{"compound": "trigonal Mg2P2Se6", "space_group": "No. 163", "system": "(0001) facet", "method": "r2SCAN+rVV10", "E_vac − E_VBM [eV]": 6.27}
{"compound": "orthorhombic Ca2Al3", "space_group": "No. 63", "method": "r2SCAN, from the optical spectrum", "plasma frequency of the Drude term [eV]": 4.71}
{"compound": "BiSbCl6", "space_group": "Pmn21", "method": "r2SCAN meta-GGA", "shear modulus G [GPa]": 6, "Young's modulus of elasticity [GPa]": 14}
{"compound": "orthorhombic W2Si3O12", "space_group": "No. 66", "method": "DFT (PBEsol)", "mass density [g/cc]": 5.02, "energy relative to the most stable decomposition products [meV per atom]": 48}
{"compound": "CeHfAsO6", "space_group": "P312", "method": "r2SCAN meta-GGA", "calculated smallest valence-to-conduction band separation at the same k-point [eV]": 0.52, "calculated fundamental gap including spin–orbit effects [eV]": 0.48}
{"compound": "monoclinic NiPdP4", "space_group": "No. 10", "method": "DFT (PBEsol)", "mass density [g/cc]": 5.46, "energy relative to the most stable decomposition products [meV per atom]": 41, "electronic density of states at the Fermi level N(E_F) [per eV per atom]": 0.23}
{"compound": "hexagonal ordered NbSe0.25S0.75", "space_group": "No. 187", "method": "DFT (PBEsol)", "total magnetic moment per atom [μB per atom]": 0.00}
{"compound": "Mg7Mn3V3O13", "space_group": "R3", "method": "r2SCAN meta-GGA", "total magnetic moment per atom [μB per atom]": 0.00}
{"compound": "LaMoBO6", "space_group": "P21", "method": "r2SCAN meta-GGA", "bulk elastic modulus [GPa]": 101}
{"compound": "triclinic Gd8Sc8W7TeO48", "space_group": "No. 1", "system": "gap: HSE06, wavelength: 193, period: 100, width: 28, height: 150", "method": "r2SCAN with the gap of HSE06, with independent particles", "index of refraction of the film at 193 nm": 2.19, "extinction coefficient k of the film at 193 nm": 1.17}
{"compound": "AuSbS2", "space_group": "C2/c", "method": "r2SCAN meta-GGA", "formation energy [eV/atom]": -0.21}
{"compound": "hexagonal RnF2", "space_group": "No. 194", "method": "HSE06+D3", "frequency of the highest optical mode at Γ calculated with the HSE06 hybrid functional, neglecting LO–TO splitting [cm-1]": 532, "HSE06 intensity of the strongest IR band as a share of the total IR intensity [%]": 88, "HSE06 integrated intensity of the strongest infrared band [km/mol per formula unit]": 546, "total IR intensity per unit volume (HSE06) [km/mol per Å³]": 7.89, "position of the strongest IR peak (HSE06) [cm-1]": 450}